Calculated properties

| formula | symmetry | system | method | calculated energy gap [eV] |
|---|---|---|---|---|
| ZrIn₄Te₄ | P1̄ | +1% uniaxial strain along [001] | PBEsol | 0.00 |
| C₂HCl₅ | P2₁/c | - | DD-RSH-CAM | 9.11 |